Simulation summary

We ran r2SCAN ΔSCF on r2SCAN+rVV10 geometries on a C atom (in CHCl2HfO2; bonded to H and 2 O) of the adsorbed product of the step O-HfCl3* + HCOOH → O-HfCl2(O2CH)* + HCl (earlier: HfCl4 binds at O-H and loses Cl as HCl) on (101) face of alpha-cristobalite SiO2 carrying 4.9 hydroxyls per square nanometre as single silanols (adsorbed at a surface density of 0.61 × 10¹⁴ per cm²) (remark: not checked against measurements; the product may have lower forms; less sure, as electrons probably drifted into a level that the hole pulls down) and found that its shift in carbon 1s binding energy from that of carbon bonded to H and 2 O in HCOOH vapour is -0.62 eV and its final-state (screening) part of the C 1s shift (relative to C bonded to H and 2 O in gaseous HCOOH) is -1.50 eV.